Simulation summary

[HISS] an O vacancy with added NH near the interface of amorphous SiO2 on amorphous InGaZnO4, 0.8 Å into the amorphous InGaZnO4 from interface 1 (remark: one site in one model; a metastable level in HSE06; the same calculation in HSE06 missed its lab check): Fermi level above the amorphous InGaZnO4 VBM at which charge states +1 and 0 have equal formation energy = 1.62 eV